First-principles data

r²SCAN predicts that oxygen impurity at the CSL Σ5 (310)[001] symmetric tilt boundary in fcc aluminum (area per solute atom of 1.01 nm²) (remark: not checked against measurements) has a ΔE$_{seg}$,FS of an interstitial solute from bulk Al, no solute repositioning after cleavage (negative if bound) of -0.21 eV.